First-principles data

Q: What does LDA give for TiSnS2Se2 (No. 12)?
A: The atomic volume is 21.0 Å3/atom.

Task: estimate the PBEsol result for Mg2Ta3O8 (C2/m) (remark: doubtful: the cell isn't fully relaxed).
Answer: atomic volume 11.7 Å3/atom